r2SCAN predicts that the (100) surface of KSbF6 in Fm-3m has a VBM depth below vacuum of 10.05 eV.
r2SCAN gives Mn2RhCu4 in Cmmm a maximum atomic magnetic moment μ_max of 3.87 μB, a spontaneous magnetization of 0.00 T, an absolute value of the spin polarization at EF of 0.00 % and a min(E_non-FM) − EFM of -189 meV per magnetic atom.
r2SCAN+U gives NiFeHTeO₆ in P1 a rigidity modulus of 72 GPa and a Young's modulus (Y) of 185 GPa.
r2SCAN+U predicts that double perovskite La₂FeIrO₆ has a crystallographic density Dx of 8.29 g/cm³ and an E_hull (compound itself excluded from the hull) of 30 meV/atom.